First-principles data

formula	space group	system	theory	remark	result
a shorted capacitor of polar (Pca21) Hf0.5Zr0.5O2 (111) between Ru(0001) electrodes	-	6 cation planes thick, ordered alloy, hcp Ru strained to fit the film, abrupt single-domain model, polarization counted from cubic fluorite, with Al in place of the metal of the electrode's first plane at its top interface, at the top electrode	TASK on r2SCAN+rVV10 geometries	the same calculation in r2SCAN+rVV10 missed its lab check; includes any change in the interface's bonding	change in the electron barrier on polarization switching (pointing away from the electrode minus toward it) -0.22 eV
gaseous Er(bipy)(C6H9O2)3 (C6H9O2 has SMILES CCC(=O)C=C(C)[O-])	-	from the crystal with space group P21/c, 4 formula units per primitive cell	rev-vdW-DF2	-	dipole moment 6.09 D; mean Er-O bond length 2.288 Å; mean Er-N bond length 2.553 Å
CH₃O on Rh(111) precovered with C5HF6O2 (hfac) at 1.3 per nm²	-	1.57 nm² cell, hfac: hexafluoroacetylacetonate	rev-vdW-DF2	-	shortest bond from adsorbate O to surface Rh 2.12 Å; C-H bond length within the adsorbate 1.10 Å; C-O bond length within the adsorbate 1.44 Å
a-InGaZnO (In:Ga:Zn = 3:1:1)	-	O atom (bonded to 2 In and 1 Ga; 3.96 Å from the defect) at an O vacancy with one H 2.9 Å away (charge -1; as H on metal; the missing O was bonded to 2 In, 1 Ga and 1 Zn; the metals nearest to the vacant site are In at 1.4 Å, Ga at 1.7 Å, In at 2.5 Å, Zn at 2.5 Å and In at 3.6 Å)	r2SCAN	such values missed their lab check; a learned potential made the glass; metals trap two of the electrons, and in HSE06 such forms are almost never as stable as charge +1	quadrupole coupling C_Q of ¹⁷O 5.20 MHz; field-gradient asymmetry η 0.66
wurtzite GaN	P63mc	Li on Ga's site next to Mn on Ga's site, charge -2, spin 2, about Cs symmetry, nucleus: Mn with 4 N at 1.85 to 2.04 Å, part of the defect and with the most spin	HSE06	not checked against measurements	quadrupole coupling eQVzz/h of ⁵⁵Mn -19.3 MHz; field-gradient asymmetry η 0.08
β-Ga₂O₃	-	point defect Cr(Ga), Ga octahedral site, q=+1, 2 unpaired spins	r2SCAN + T-matrix	not checked against measurements; the defect's scattering is probably a little low; a charged defect's resonance can depend on the cell's size; leaves out scattering by the defect's spin or reorientation; the change in the bonds probably reaches beyond the atoms calculated	lowest resonant phonon-scattering frequency (sharp or broad, from the scattering phase shifts) 3.4 THz
pristine (111) facet of Pd	-	ordered monolayer of the phosphonic acid C12H27O3P (R-PO(OH)2 → RPO3H* + ½ H2, R = dodecyl), 3.81 molecules per square nanometre, with 1 in the computational cell	BEEF-vdW on rev-vdW-DF2 geometries	this kind of calculation missed its lab check; r2SCAN+rVV10's magnetism here may be an artefact; such changes were mostly too negative	change in work function on coating -0.98 eV
aqueous cleavage of the Si-O bond of Si(OH)-O at a corner of the cube Si8O12, whose other corners bear H (a cluster model of SiO2) by HF	-	associative attack at 1 molar etchant, with 3 more water molecules included explicitly	LC-ωPBE-D3(BJ)/SMD//B3LYP-D4	this method missed its lab check	Gibbs energy barrier at 25 °C (largest rise from the reactants or any minimum reached first) 62.9 kJ/mol; log10 of the Eyring rate per bond in s⁻¹ (25 °C, 1 mol/L of etchant) 1.8
WF₆ adsorbed on As-S dimer-terminated GaAs(100)-(2×2)	-	intact molecule, surface coverage 0.78 nm^-2	r2SCAN+rVV10	the gap nearly closes, so it's sensitive to the cell and method	shortest nonbonded distance from adsorbate F to surface As 3.06 Å; largest change in W-F bond length on adsorption 0.016 Å
NiSi(010) surface step NiCl₂(ad) → NiCl(ad) + Cl(ad) (Ni/Si-terminated, cell edges b < a < c)	-	-	RPBE//rev-vdW-DF2	this method puts whole depositions too far uphill	reaction energy (each species adsorbed separately) -0.51 eV
Ba/W co-substituted Pca2₁ Hf₀.₅Zr₀.₅O₂ (Ba on 3.12% of cation sites, W on 3.12% of cation sites)	-	0 GPa, Hf₁₅Zr₁₅BaWO₆₄ quasirandom supercell, single configuration	r2SCAN+rVV10	-	volume per cation site 34.01 Å³; mean polar displacement of the anions from their fluorite sites 0.282 Å
baddeleyite (ZrO₂)	-	La(Zr)–Nb(Zr) complex, charge +1, spin 1/2, about C1 symmetry, nucleus: Nb with 7 O at 1.87 to 2.30 Å, part of the defect, 4.65 Å from the atom with the most spin	HSE06	not checked against measurements; a lower, rearranged state exists; the sign means little, as η is near 1	quadrupole coupling eQVzz/h of ⁹³Nb -76.9 MHz; field-gradient asymmetry η 0.94
anatase TiO₂(101) fluorinated to 10.3 F per nm²	-	reaction Ti(HCOO)2* + 2 F* → Ti vacancy + TiF2(HCOO)2(g) at a top Ti atom (originally bonded to 4 O and 2 F), A = 1.16 nm² per surface cell	RPBE//r2SCAN+rVV10	not checked against measurements	desorption energy of the etch product 0.76 eV
sapphire (Al₂O₃)	-	Ge(Al)–Zn(Al) complex, charge +1, spin 1/2, about C1 symmetry, nucleus: O with 3 Al at 1.86 to 1.96 Å and 1 Zn at 2.08 Å, with the most spin	HSE06	-	net p spin on the atom (in its PAW sphere) 0.184 electrons
pristine (-111) facet of m-HfO₂	-	one impact of a neutral 50 eV Ar atom, incidence angle 75° to the normal, impact parameters 1.67 Å (Hf, 0.9 Å below the top) and 1.94 Å (O, 0.4 Å below the top), 0 K, depth zero at the highest host atom, positive inward, negative outward	r2SCAN molecular dynamics	one trajectory, not a mean	depth of the projectile (at 25.9 fs) -2.14 Å; depth of the projectile (at 30.1 fs) -1.97 Å; depth of the projectile (at 55.3 fs) -1.05 Å; depth of the projectile (at 61.4 fs) -0.92 Å; depth of the projectile (at 77.2 fs) -1.16 Å; depth of the projectile (at 107.4 fs) -2.18 Å
O₂Ge≡Ge• centre near the GeO₂/Ge(001) interface, model 2	-	1.1 Å into the amorphous GeO2 from interface 1, total charge 0, reaction: Ge-H + H2O → Ge-OH + H2	HISS	one path at one site in one model; an end point may not be fully relaxed; more than one step, with one saddle converged; not checked against measurements	forward barrier 1.55 eV
bare AlN(10-10)	-	band of the antisymmetric N-C stretch of CH3 bonded to N (mixed with the rock of CH3 bonded to N; the 3rd highest in wavenumber of 3 such; 2 modes per cell) at the reacting site after the step Hf(NMe2)4 → Hf(NMe2)3* + NMe2*, A_cell = 0.9 nm²	PBEsol	the product may have lower forms	harmonic wavenumber (intensity-weighted mean) 1023 cm-1
transition state of the gas-phase ligand exchange NiH(tmeda)Cl + BH3 → NiH2(tmeda) + BH2Cl	-	triplet path, step 1 of 2; tmeda: tetramethylethylenediamine	ωB97X-D3(BJ)	-	B-Cl distance (bond that the reaction forms) 4.08 Å; B-Cl Mayer bond order (bond that the reaction forms) 0.03
slab model of the orthorhombic Pca21 ZrO₂ (111) surface (free-standing, 6 cation layers)	-	P along [001], 1×2 supercell, 2 each of OH⁻ on the (+) polar surface and H⁺ on the (−) polar surface, Zr-site doping with 2 La plus 1 O vacancy per 92 Å² supercell, La in cation layer 1 counted from the (+) surface	r2SCAN on r2SCAN+rVV10 geometries	not checked against measurements; sensitive to the arrangement of H	change on doping in the vacuum-level step (polarization's positive face minus polarization's negative face) -0.16 eV
amorphous Ga-Zn mixed oxide with a molar Ga-to-Zn ratio of 1:1	-	O atom (bonded to 2 Ga and 1 Zn at 1.83 to 2.07 Å), quenched sample no. 6, free of defects	HSE06 on r2SCAN geometries	such values missed their lab check; a learned potential made the glass	quadrupole coupling C_Q of ¹⁷O 5.15 MHz
NH₂NH(ads) on Ru(0001) (1.9 CH3C5H4/nm² preadsorbed)	-	lateral cell area: 1.59 nm²	r2SCAN+rVV10//rev-vdW-DF2	the same calculation in rev-vdW-DF2 missed its lab check on clean surfaces	formation energy (against NH3(g) and H2(g)) 0.45 eV
aqueous oxidation of the Si-H bond of Si-H on the dimer of a nine-atom cage cut from Si(100) and capped with H (a cluster model of silicon) by H2SO5	-	microsolvated by 3 additional waters, 1 M etchant with its components preassociated, oxidation in a single step	PBE0-D3(BJ)/SMD//B3LYP-D4	this method missed its lab check; B3LYP-D4 and ωB97M-V disagree, so the saddle may be misplaced	Gibbs energy barrier at 25 °C (largest rise from the reactants or any minimum reached first) 100.7 kJ/mol; log10 of the Eyring rate per bond in s⁻¹ (25 °C, 1 mol/L of preassociated etchant) -4.9
Si-N bond scission by aqueous H₃PO₄ in Si(OH)₃-NHSiH₃ (a model cluster for Si3N4)	-	no extra explicit H2O, [etchant] = 1 M, associative mechanism	ωB97M-V/C-PCM//B3LYP-D4	this method missed its lab check	Gibbs energy of the reactant complex relative to the separated reactants (25 °C) 21.7 kJ/mol; Gibbs energy of the first transition state relative to the separated reactants (Si-O forms, 25 °C) 34.6 kJ/mol; Gibbs energy of the intermediate relative to the separated reactants (adduct, 25 °C) -5.6 kJ/mol; Gibbs energy of the second transition state relative to the separated reactants (Si-N breaks, 25 °C) 2.2 kJ/mol; Gibbs energy of the product complex relative to the separated reactants (25 °C) -42.0 kJ/mol
cubic Cu	Fm-3m, #225	Ni_Cu–F_Cu defect pair, 108 sites, pair separation 3.00 Å, site-to-site distance 2.53 Å, zero shared host neighbours	r2SCAN	-	change in the relaxation volume on pairing 0.2 Å³; largest displacement of a host atom 0.09 Å; Bader charge of Ni -0.05 e; shortest Ni-Cu distance 2.50 Å; displacement of Ni off the lattice site 0.03 Å; Bader charge of F -0.75 e